Within PBEsol, monoclinic Ti2FeSi2 in C2/m is found to have a reflectance at 589 nm of 49.88 %, a refractive index at 589 nm of 3.071, a refractive index at 193 nm of 2.073 and an extinction coefficient at 193 nm of 2.076. tetragonal InAlSc4Si4 in P4/m (sheared by +4.5% between the [110] and [001] axes) was studied in r2SCAN, where its reflectance at 589 nm equals 52.11 %, its refractive index at 589 nm equals 3.816, its extinction coefficient at 589 nm equals 2.946, its refractive index at 193 nm equals 1.573 and its extinction coefficient at 193 nm equals 2.425. Within r2SCAN, Rb2GeClBr3 in Immm (on the lattice of Cs2GeClBr3) (remark: doubtful) is found to have a reflectance at 589 nm of 17.31 % and an extinction coefficient at 589 nm of 0.592. Within PBEsol, tetragonal MgCd3S3Se in P4/mmm is found to have a reflectance at 589 nm of 29.60 %, a refractive index at 589 nm of 3.380, an extinction coefficient at 589 nm of 0.148, a refractive index at 193 nm of 1.619 and an extinction coefficient at 193 nm of 1.954. tetragonal AlFe4Si3 in P4/mmm (ε_biax = -2.4% in the (100) plane) was studied in PBEsol, where its reflectance at 589 nm equals 52.67 %, its refractive index at 589 nm equals 3.444, its extinction coefficient at 589 nm equals 3.059, its refractive index at 193 nm equals 3.094 and its extinction coefficient at 193 nm equals 1.823. Within r2SCAN, trigonal Hg5MgSeTe5 in P3m1 (-0.75% strain applied along the [1-100] axis) (remark: doubtful: the k-mesh, or the interpolation on it, may be too coarse) is found to have a reflectance at 589 nm of 37.38 %, a refractive index at 589 nm of 3.478 and an extinction coefficient at 589 nm of 1.472. orthorhombic TiSrO3 in Imma was studied in PBEsol (remark: doubtful: two programs disagree under PBEsol), where its reflectance at 589 nm equals 23.88 % and its extinction coefficient at 193 nm equals 0.738. Within r2SCAN, trigonal AsAlNSb in P3m1 (using the InAlNSb cell parameters) is found to have a reflectance at 589 nm of 42.34 %, a refractive index at 589 nm of 2.642, an extinction coefficient at 589 nm of 2.250, a refractive index at 193 nm of 1.196 and an extinction coefficient at 193 nm of 2.254. tetragonal Pt4Sr2Si3 in I-4m2 (ε_biax = -3% in the (100) plane) was studied in PBEsol (remark: doubtful: the k-mesh, or the interpolation on it, may be too coarse), where its reflectance at 589 nm equals 48.45 %, its refractive index at 589 nm equals 2.612 and its extinction coefficient at 589 nm equals 2.687. When unstrained C (graphite, P63/mmc) is measured, the refractive index is 2.52 (at 550 nm, ellipsometry). graphite (C) in P63/mmc (+0.75% strain applied along the [1-100] axis) was studied in r2SCAN+rVV10, where its reflectance at 589 nm equals 27.12 %, its refractive index at 589 nm equals 2.492, its extinction coefficient at 589 nm equals 1.218, its refractive index at 193 nm equals 0.827 and its extinction coefficient at 193 nm equals 0.604. Within r2SCAN, TlGeP in P3m1 is found to have a reflectance at 589 nm of 41.66 %, a refractive index at 589 nm of 3.606, an extinction coefficient at 589 nm of 1.873, a refractive index at 193 nm of 1.149 and an extinction coefficient at 193 nm of 2.429. Within PBEsol, tetragonal Ti4N5 in I4/m (sheared by +5.4% between the [110] and [001] axes) is found to have a reflectance at 589 nm of 40.22 %, a refractive index at 589 nm of 3.091, a refractive index at 193 nm of 2.079 and an extinction coefficient at 193 nm of 2.083.